At the r²SCAN level, the (11-20) surface of Ge3SiO (P3) (remark: may be polar) shows a surface energy of 1.2 J/m2. At the HSE06 level, MgNiO2 (P4/mmm) shows a calculated band gap of 4.8 eV. At the HSE06+D3 level, Bi3AsO6 (P-1) shows a calculated band gap of 3.4 eV. According to r²SCAN, Pt4Cu2ZnAl (Cmmm) has a net moment of 0.0 μB/atom. According to r2SCAN+rVV10, a (20$\bar{1}$)-oriented CdBe$_{4}$Te$_{5}$ surface (P2$_{1}$) has a surface energy of 0.5 J/m2. According to r²SCAN, AcPt3 (Pm-3m) has an energy of formation of -0.7 eV/atom. At the r²SCAN level, Ti7C6N (C2/m) shows an adsorption energy of H by r2SCAN of -0.37 eV. At the r²SCAN level, LiLaO2 (P21/c) shows a net moment of 0.0 μB/atom.